Relaxed structures from a DFT study of the gas-phase abstraction Mo((CH3)3CN)2Cl2 + H → Mo((CH3)3CN)2Cl + HCl

They can include metastable forms and fragments. Learned potentials proposed many of the starting structures.

The products' complex (8 C, 2 Cl, 19 H, 1 Mo and 2 N atoms, doublet), relaxed in ωB97X-D3(BJ):
32
pbc="F F F"
Mo 0.155 -1.846 0.222
C 0.854 -0.66 -3.605
H 0.298 -1.558 -3.913
H 1.899 -0.948 -3.413
H 0.839 0.065 -4.435
C 0.227 -0.049 -2.345
C -1.245 0.307 -2.593
H -1.812 -0.591 -2.883
H -1.699 0.721 -1.68
H -1.329 1.054 -3.399
C 1.016 1.188 -1.896
H 1.018 1.955 -2.687
H 0.567 1.621 -0.99
H 2.058 0.917 -1.668
N 0.266 -1.046 -1.297
C -0.617 0.053 3.73
H 0.183 -0.548 4.188
H -1.537 -0.552 3.714
H -0.791 0.942 4.357
C -0.225 0.465 2.304
C -1.358 1.265 1.647
H -2.274 0.659 1.595
H -1.571 2.178 2.225
H -1.079 1.555 0.623
C 1.078 1.275 2.314
H 1.369 1.547 1.289
H 0.953 2.197 2.903
H 1.893 0.684 2.76
N -0.009 -0.737 1.527
Cl 1.734 -3.938 0.592
Cl -1.41 -3.662 0.272
H 0.548 -4.512 0.543
